Calculated properties

Q: What does DFT-HSE06 give for Mg5TiGa2 (C222)?
A: The electronic density of states near the Fermi level (within about 0.2 eV) is 0.369 states/eV per atom, the spin polarization around the Fermi energy is -20.56 % and the max. atomic spin moment ms is 1.633 Bohr magnetons.